{"formula": "ZnMoN2", "sg": "P63/mmc", "xc": "r²SCAN, with faces that PET-OMat relaxed and DFT didn't", "energy of formation for a particle size of 5 nm, from surface slabs optimised solely by an ML potential [eV per atom]": -0.286}
{"formula": "K2LiAlH6", "sg": "R-3m", "xc": "r²SCAN, with faces that PET-OMat relaxed and DFT didn't", "energy of formation for a particle size of 5 nm, from surface slabs optimised solely by an ML potential [eV per atom]": -0.337}